| formula | system | theory | remark | result |
|---|---|---|---|---|
| In₂O₃ in the amorphous phase | In atom (bonded to 5 O; 3.84 Å from the defect) at interstitial H (charge -1; as H on metal; nearest metals In at 1.7 Å, In at 2.2 Å, In at 2.6 Å, In at 2.8 Å and In at 2.9 Å) | r2SCAN | such values missed their lab check, which had only other elements; a learned potential made the glass; usually not the lowest form at this charge | quadrupole coupling C_Q of ¹¹⁵In 260 MHz; field-gradient asymmetry η 0.82 |
| bare W(110) | surface W atom (bonded to 10 W, and to C and In of the adsorbate; level with the adsorbate-free surface's top heavy atom) beside the adsorbed product of the step InMe3 → InMe2* + Me*, coverage 0.88 per nm² | r2SCAN ΔSCF on r2SCAN+rVV10 geometries | its lab check passed, but had no case like this; the product may have lower forms | core-level W 4f7/2 binding energy (from the Fermi level, calibrated to one measured line) 31.25 eV; core-level W 4f7/2 binding-energy shift (relative to the substrate's own line) -0.14 eV; initial-state part of the W 4f7/2 shift (relative to the substrate's own line) -0.01 eV; final-state (screening) part of the W 4f7/2 shift (relative to the substrate's own line) -0.13 eV |